Σ53 (950)[001] symmetric tilt grain boundary in fcc Al; r2SCAN; shortest aluminum-aluminum distance: 2.54 Å
InGaZnO$_4$ (amorphous, low density, 5.24 g/cm³), 24 Ga atoms, quenched structure 4, no defects; r2SCAN with semicore states (remark: such values missed their lab check; a learned potential made the glass); site-averaged absolute value of C_Q for ⁷¹Ga (all Ga sites): 17.3 MHz; average magnitude of C_Q(⁷¹Ga) for the 22 Ga atoms bonded to 4 O: 17.3 MHz
substitutional Al on the Ni site at the Σ7(321)[$\bar{1}$11] symmetric tilt grain boundary in CsCl-type NiAl, 3.26 solute atoms/nm²; LAK + Landauer transport (remark: the same calculation in r2SCAN missed its lab check on pure metals' clean boundaries; the solute changed the boundary's structure; may not be converged); solute-induced increase in specific grain boundary resistance: -0.010 fΩ m²; resistance–area product (RA): 0.780 fΩ m²; 1 − T̄ (T̄ = mean electron transmission probability): 44.9 %; Landauer conductance divided by cross-sectional area: 0.5752 ×10¹⁵ S/m²
C (carbon) [Fd$\bar{3}$m], Ag$_\text{C}$, using elemental reference phases for the atomic chemical potentials; HSE06 (remark: not checked against measurements); formation energy ΔE$_f$ with the Fermi level at the center of the bandgap: 14.88 eV; lowest-formation-energy charge state at midgap: 0.00 e; E$_f$(q = +2, E$_F$ = E$_{VBM}$): 13.08 eV; E$_f$(q = +1, E$_F$ = E$_{VBM}$): 13.46 eV; E$_f$(q = 0, E$_F$ = E$_{VBM}$): 14.88 eV; E$_f$(q = -1, E$_F$ = E$_{VBM}$): 18.25 eV
wurtzite-type GaN, (0001) film biaxially strained by 0%, P reversal in 48 f.u., lowest path found, path unconstrained; r2SCAN+rVV10; volume per cation site (TS): 23.01 Å³; c/a ratio at the saddle point: 1.658; calculated band gap (at the transition state): 2.26 eV
gas-phase ion-pair formation e⁻ + SiH2(nPr) → SiH2⁻ + nPr⁺ (rearranged) + e⁻; B2GP-PLYP-D3(BJ)//ωB97X-D3(BJ) (remark: not checked against measurements); thermochemical reaction threshold ΔE(0 K): 8.80 eV
PF$_3$ adsorbed on Ru(0001), simulation cell of 1.02 nm² in the surface plane; optB88-vdW//rev-vdW-DF2; average binding energy per adsorbate at 6.9 per nm², with negative meaning bound: -1.14 eV
aqueous oxidation of the Si-Si bond of Si(AsH2)(SiH3)(OH)-SiH3 (a cluster model of silicon with arsenic) by HO2⁻, stepwise oxidative pathway, 1 M etchant, 3 added explicit waters; r2SCAN-D4/SMD//B3LYP-D4 (remark: this method missed its lab check); free energy of activation ΔG$_{act}$ (25 °C, max. rise from reactants or any prior minimum): 36.9 kJ mol⁻¹; log10 of the Eyring rate constant per bond (s⁻¹) at 25 °C and 1 M etchant: 6.3
gaseous Rh(OMe)3, name: trimethoxorhodium; ωB97X-D3(BJ); zero-point vibrational energy: 3.432 eV
single Sn atom adsorbed on Co(0001); transition-state theory on RPBE (remark: the same calculation in r2SCAN+rVV10 missed its lab check on barriers; only a scale, as the barrier is under 3 kT); per-path rate constant for hopping in the lowest-barrier direction at 25 °C: 3.1e+11 s⁻¹; per-path rate constant for hopping in the lowest-barrier direction at 100 °C: 3.8e+11 s⁻¹; per-path rate constant for hopping in the lowest-barrier direction at 250 °C: 4.6e+11 s⁻¹; per-path rate constant for hopping in the lowest-barrier direction at 400 °C: 5.2e+11 s⁻¹
α-cristobalite SiO2(101) with 4.9 single silanols per nm², C atom (in C5H15N2Si; bonded to 3 H and Si) of the adsorbed product of the step O-H* + SiMe2(NMe2)2 → O-SiMe(NMe2)2* + CH4, coverage 0.61 per nm²; HSE06 ΔSCF on r2SCAN+rVV10 geometries (remark: its lab check passed, but had no case like this; the product may have lower forms); binding energy E$_b$ of the carbon 1s level with respect to the vacuum level of the surface without adsorbates (calibrated to one measured line): 289.84 eV
beta-silicon nitride, As$_\text{N}$, charge +1, spin 1/2, on the N site with 3 Si at a mean 1.73 Å, about C3h symmetry, nucleus: N with 3 Si at 1.71 to 1.74 Å, 3.01 Å from the atom with the most spin, mean of 6 alike; HSE06 (remark: this charge is never the stable one); ¹⁴N A-tensor eigenvalue of smallest magnitude: 1.38 MHz; ¹⁴N HFC principal value A$_{ii}$ (second largest in magnitude): 1.42 MHz; largest-magnitude principal value of the ¹⁴N hyperfine tensor: 3.68 MHz; part of the ¹⁴N hyperfine constant a$_{iso}$ due to core-electron spin polarization: -0.58 MHz
cubic indium oxide, C$_\text{O}$–C$_\text{O}$, charge +4, C1 symmetry, local vibrational mode: the 6th highest of 6 found about its light atoms; r2SCAN (remark: its lab check passed, but had no case like this; further local modes may be missing); harmonic vibrational frequency shift on substituting ¹³C for both ¹²C atoms of the defect: -7.6 cm⁻¹
bare RuO2(110), inhibitor layer of aniline (bound by aniline → C6H6N* + H*), 1.18 nm² cell; optB88-vdW//r2SCAN+rVV10 (remark: r2SCAN+rVV10 missed its lab check on layers' densities and losses; another form of the layer is likelier; its electronic state is in doubt); saturation coverage, until sites run out or further molecules gain over 0.6 eV less than the first: 2.6 molecules per nm²
gaseous SnBr2⁻, doublet, anion of: tin dibromide; ωB97X-D3(BJ); distance from the tin centre to a ligand bromine atom: 2.623 Å; Br–Sn–Br angle: 97 °
gaseous SnF; PBE0-D3(BJ) (remark: spin-orbit coupling is treated only roughly); molecular dipole moment: 2.61 D; HOMO level: -4.91 eV; calculated HOMO-LUMO energy gap: 1.87 eV; vibrational zero-point energy: 3.5 kJ mol⁻¹; S°(298 K): 242 J/(mol K); wavenumber of the strongest IR-active mode in the harmonic approximation: 578 cm⁻¹
bare alpha-Al$_2$O$_3$ (0001), C atom (in C8H24N4Ta; bonded to 3 H and N; one of 8 alike) of reacted Ta(NMe2)5 (split into C8H24N4Ta (on Al and O) and C2H6N (on Al)), adsorbed at an areal density of 0.73/nm²; PBEsol ΔSCF on r2SCAN+rVV10 geometries (remark: its lab check passed, but had no case like this; other products may be lower); binding energy E$_b$ of the carbon 1s level with respect to the vacuum level of the surface without adsorbates (calibrated to one measured line): 290.87 eV
fluorinated rutile SnO2(110), with 9.3 F per nm², reaction Sn(acac)3* + F* + Hacac(g) → Sn(acac)4* + HF(g) at a top Sn atom (originally bonded to 5 O and 1 F), 1.29 nm² cell; r2SCAN+rVV10 (remark: not checked against measurements; a state may be metastable; crowded by its periodic images; sensitive to the slab's thickness); reaction energy ΔE for taking up the ligand: 1.39 eV
cubic Y2O3 [Ia-3], Ta on Y's site, on the 24d site with 6 O neighbours at a mean 2.28 Å; HSE06; nearest-neighbour Ta–O distance, charge state +2: 1.98 Å; displacement of Ta from the lattice site in charge state +2: 0.03 Å; nearest-neighbour Ta–O distance, charge state +1: 2.01 Å; displacement of Ta from the lattice site in charge state +1: 0.04 Å; nearest-neighbour Ta–O distance, charge state 0: 1.97 Å; displacement of Ta from the lattice site in charge state 0: 0.54 Å
La$_7$Pt$_3$ [P6$_3$mc], relaxed using the r2SCAN functional; LAK; specific Sharvin conductance, (0001) plane: 0.262 ×10¹⁵ S/m²; specific Sharvin conductance, (10$\bar{1}$0) plane: 0.209 ×10¹⁵ S/m²; specific Sharvin conductance, (11$\bar{2}$0) plane: 0.213 ×10¹⁵ S/m²; specific Sharvin conductance, (10$\bar{1}$1) plane: 0.241 ×10¹⁵ S/m²
free pair of neutral argon and scandium atoms, lowest electronic state found, relative to the separated-atom limit; scalar-relativistic Hartree-Fock (remark: not checked against measurements); interaction energy ΔE$_{int}$ at 3 Å: 0.412 eV; interaction energy ΔE$_{int}$ at 3.25 Å: 0.281 eV; interaction energy ΔE$_{int}$ at 3.5 Å: 0.188 eV
transfer of CH$_3$NC(CH$_3$)NCH$_2$ from adsorbed Co(CH$_3$NC(CH$_3$)NCH$_2$)(Me-amd) onto the Co/Si-terminated CoSi(100) surface to leave adsorbed Co(Me-amd), Me-amd: N,N'-dimethylacetamidinate; RPBE//rev-vdW-DF2 (remark: this method puts whole depositions too far uphill); Δ$_r$E for separately adsorbed species: -0.37 eV
the first transition state in the aqueous cleavage of the In-As bond of InCl2(H2O)-AsH2 (a cluster model of InAs) by HBr, 3 further explicit waters, etchant at 1 mol/L, its parts already together, a path on which the metal first binds the new group; at this point: In-Br forms; ωB97M-V/SMD//B3LYP-D4; WBI of the In–As bond to the leaving group: 0.96; IAO net charge q(In) of the central atom: 0.94 e; net atomic charge of the leaving As from IAO population analysis: -0.09 e; WBI of the forming In–Br bond: 0.23
CF4 adsorbed on AlN(0001), with NH2 on three in four of the top Al atoms and NH3 on the rest, coverage 1.00 per nm², intact; HSE06-D3//r2SCAN+rVV10 (remark: not checked against measurements; the slab has an unscreened polarization field); E$_{ads}$ (negative for stable adsorption): -0.14 eV